A Zn atom (bonded to 4 O; 2.33 Å from the defect) at an O vacancy holding one H (charge +1; as H on metal; the missing O was bonded to 1 Ga and 2 Zn; nearest metals Ga at 1.5 Å, Zn at 2.0 Å, Zn at 2.6 Å, Ga at 2.9 Å and Ga at 2.9 Å) in amorphous InGaZnO4 quenched at 3 K/ps was studied in r²SCAN (remark: not checked against measurements; a learned potential made the glass; includes a lasting rearrangement of the glass; without the cell's charged background, about 0.2 eV higher per unit of positive charge; with the core hole its sign may differ), where its initial-state Zn 1s binding-energy shift (relative to its element's mean in the defect-free film) equals 0.48 eV and its initial-state Zn 1s binding-energy shift (relative to the same atom without the defect) equals 0.43 eV.

A Zn atom (bonded to 4 O; 3.19 Å from the defect) at interstitial H (charge -1; as a hydroxyl; nearest metals Zn at 2.2 Å, Ga at 2.5 Å, Ga at 2.7 Å, In at 2.8 Å and Ga at 3.0 Å) in a-InGaZnO (In:Ga:Zn = 1:3:2) was studied in r²SCAN (remark: not checked against measurements; a learned potential made the glass; it may ionize in a larger cell; metals trap two of the electrons, and in HSE06 such forms are almost never as stable as charge +1; includes a lasting rearrangement of the glass; without the cell's charged background, about 0.2 eV higher per unit of positive charge; with the core hole its sign may differ), where its initial-state Zn 1s binding-energy shift (relative to its element's mean in the defect-free film) equals -0.12 eV and its initial-state Zn 1s binding-energy shift (relative to the same atom without the defect) equals 0.07 eV.

Within r²SCAN, a Zn atom (bonded to 4 O; 3.10 Å from the defect) at an O vacancy (charge 0; the missing O was bonded to 3 In and 1 Zn; nearest metals In at 2.0 Å, In at 2.0 Å, In at 2.7 Å, Zn at 2.7 Å and Zn at 2.9 Å) in amorphous indium-zinc oxide (1:3 In:Zn) (remark: not checked against measurements; a learned potential made the glass; it may ionize in a larger cell; with the core hole its sign may differ) is found to have an initial-state Zn 1s binding-energy shift (relative to its element's mean in the defect-free film) of 0.11 eV and an initial-state Zn 1s binding-energy shift (relative to the same atom without the defect) of 0.14 eV.

A Zn atom (bonded to 4 O; 3.57 Å from the defect) at interstitial H (charge -1; as H on metal; nearest metals In at 1.8 Å, In at 2.3 Å, In at 2.4 Å, Zn at 2.7 Å and In at 3.4 Å) in amorphous In-Ga-Zn oxide (In:Ga:Zn = 5:1:3) was studied in r²SCAN (remark: not checked against measurements; a learned potential made the glass; usually not the lowest form at this charge; includes a lasting rearrangement of the glass; without the cell's charged background, about 0.2 eV higher per unit of positive charge; with the core hole its sign may differ), where its initial-state Zn 1s binding-energy shift (relative to its element's mean in the defect-free film) equals -0.14 eV and its initial-state Zn 1s binding-energy shift (relative to the same atom without the defect) equals -0.03 eV.

Within r²SCAN, a Zn atom (bonded to 4 O; 2.72 Å from the defect) at interstitial H (charge +1; as a hydroxyl; nearest metals Zn at 2.4 Å, Zn at 2.6 Å, Zn at 2.6 Å, Zn at 2.6 Å and Zn at 2.7 Å) in amorphous indium-zinc oxide (1:2 In:Zn) (remark: not checked against measurements; a learned potential made the glass; the structure isn't a minimum in HSE06; without the cell's charged background, about 0.2 eV higher per unit of positive charge; with the core hole its sign may differ) is found to have an initial-state Zn 1s binding-energy shift (relative to its element's mean in the defect-free film) of 0.23 eV and an initial-state Zn 1s binding-energy shift (relative to the same atom without the defect) of 0.04 eV.

A Zn atom (bonded to 4 O; 3.66 Å from the defect) at interstitial H (charge -1; as a hydroxyl; nearest metals Zn at 2.2 Å, Zn at 2.7 Å, In at 2.7 Å, Zn at 2.7 Å and Zn at 2.8 Å) in amorphous In-Ga-Zn oxide (In:Ga:Zn = 1:1:4) was studied in r²SCAN (remark: not checked against measurements; a learned potential made the glass; it may ionize in a larger cell; metals trap two of the electrons, and in HSE06 such forms are almost never as stable as charge +1; without the cell's charged background, about 0.2 eV higher per unit of positive charge; with the core hole its sign may differ), where its initial-state Zn 1s binding-energy shift (relative to its element's mean in the defect-free film) equals -0.30 eV and its initial-state Zn 1s binding-energy shift (relative to the same atom without the defect) equals -0.20 eV.

A Zn atom (neighbours O at 1.99, 2.06, 2.09 and 2.44 Å; H at 1.71 Å; nearest metal Zn at 2.85 Å; 1.71 Å from the defect) at interstitial H (charge -1; as H on metal; nearest metals Zn at 1.7 Å, In at 1.9 Å, In at 2.8 Å, Zn at 3.0 Å and Zn at 3.2 Å) in a-InGaZnO (In:Ga:Zn = 3:1:2) was studied in r²SCAN (remark: not checked against measurements; a learned potential made the glass; usually not the lowest form at this charge; includes a lasting rearrangement of the glass; without the cell's charged background, about 0.2 eV higher per unit of positive charge; with the core hole its sign may differ), where its initial-state Zn 1s binding-energy shift (relative to its element's mean in the defect-free film) equals 0.74 eV and its initial-state Zn 1s binding-energy shift (relative to the same atom without the defect) equals 0.07 eV.

A Zn atom (bonded to 4 O; 3.52 Å from the defect) at an O vacancy (charge +2; the missing O was bonded to 1 In, 1 Ga and 2 Zn; nearest metals In at 2.2 Å, Zn at 2.6 Å, Zn at 2.8 Å, Ga at 2.9 Å and Zn at 3.0 Å) in amorphous In-Ga-Zn oxide (In:Ga:Zn = 5:1:6) was studied in r²SCAN (remark: not checked against measurements; a learned potential made the glass; the structure isn't a minimum in HSE06; without the cell's charged background, about 0.2 eV higher per unit of positive charge; with the core hole its sign may differ), where its initial-state Zn 1s binding-energy shift (relative to its element's mean in the defect-free film) equals -0.01 eV and its initial-state Zn 1s binding-energy shift (relative to the same atom without the defect) equals -0.01 eV.

A Zn atom (bonded to 4 O; 2.87 Å from the defect) at interstitial H (charge +1; as a hydroxyl; nearest metals Zn at 2.3 Å, Zn at 2.4 Å, Zn at 2.4 Å, Zn at 2.5 Å and Zn at 2.9 Å) in amorphous indium-zinc oxide (1:5 In:Zn) was studied in r²SCAN (remark: not checked against measurements; a learned potential made the glass; includes a lasting rearrangement of the glass; without the cell's charged background, about 0.2 eV higher per unit of positive charge; with the core hole its sign may differ), where its initial-state Zn 1s binding-energy shift (relative to its element's mean in the defect-free film) equals 0.01 eV and its initial-state Zn 1s binding-energy shift (relative to the same atom without the defect) equals 0.05 eV.

Within r²SCAN, a Zn atom (bonded to 4 O; to 5 O without the defect; 3.86 Å from the defect) at an O vacancy (charge +2; the missing O was bonded to 1 In, 1 Ga and 2 Zn; nearest metals Zn at 1.8 Å, In at 2.3 Å, Zn at 2.5 Å, Zn at 3.0 Å and Ga at 3.1 Å) in amorphous In-Ga-Zn oxide (In:Ga:Zn = 1:1:2) (remark: not checked against measurements; a learned potential made the glass; includes a lasting rearrangement of the glass; without the cell's charged background, about 0.2 eV higher per unit of positive charge; with the core hole its sign may differ) is found to have an initial-state Zn 1s binding-energy shift (relative to its element's mean in the defect-free film) of 0.05 eV and an initial-state Zn 1s binding-energy shift (relative to the same atom without the defect) of 0.25 eV.

Within r²SCAN, a Zn atom (bonded to 4 O; 3.00 Å from the defect) at interstitial H (charge -1; as a hydroxyl; nearest metals Zn at 2.5 Å, Zn at 2.5 Å, Zn at 2.6 Å, Zn at 2.8 Å and Zn at 3.0 Å) in a-InGaZnO (In:Ga:Zn = 1:3:6) (remark: not checked against measurements; a learned potential made the glass; it may ionize in a larger cell; metals trap two of the electrons, and in HSE06 such forms are almost never as stable as charge +1; without the cell's charged background, about 0.2 eV higher per unit of positive charge; with the core hole its sign may differ) is found to have an initial-state Zn 1s binding-energy shift (relative to its element's mean in the defect-free film) of -0.26 eV and an initial-state Zn 1s binding-energy shift (relative to the same atom without the defect) of -0.19 eV.

A Zn atom (bonded to 4 O; 2.88 Å from the defect) at an O vacancy (charge 0; the missing O was bonded to 2 Ga and 2 Zn; nearest metals Ga at 1.4 Å, Ga at 1.6 Å, Zn at 2.3 Å, Zn at 2.8 Å and Zn at 2.9 Å) in amorphous gallium-zinc oxide (1:1 Ga:Zn) was studied in r²SCAN (remark: not checked against measurements; a learned potential made the glass; with the core hole its sign may differ), where its initial-state Zn 1s binding-energy shift (relative to its element's mean in the defect-free film) equals 0.23 eV and its initial-state Zn 1s binding-energy shift (relative to the same atom without the defect) equals 0.00 eV.